Calculated properties

Calculations on Sc2SnSe4 in Fd-3m with r2SCAN+rVV10 yield a V/N of 27.2 A^3/atom.
Calculations on Zn2TiO4 in P4322 with GW (G₀W₀@r2SCAN) yield a calculated min. direct gap of 4.57 eV, a QP weight at the VBM of 0.76, a quasiparticle renormalization factor Z at the CBM of 0.75, a calculated Eg (with SOC) of 4.56 eV and a calculated lowest direct bandgap including spin-orbit interaction of 4.56 eV. Experimentally, Zn2TiO4 (cubic inverse spinel, Fd-3m) has an optical gap of 3.44 eV (direct Tauc plot, phase assigned within multiphase powder, diffuse reflectance Tauc plot) and an optical gap of 3.56 eV (direct Tauc plot, phase assigned within multiphase powder, diffuse reflectance Tauc plot).